hcp Ru asymmetric 22° GB (10 -9 -1 7)/(5 -11 6 7) with interstitial O, rank 40 among 136 sites, lowest MLIP energy first, solute density 0.84 nm⁻²
functional: RPBE
remark: not checked against measurements
solute segregation energy with respect to the most stable solute site in bulk Ru (negative for attraction): -1.62 eV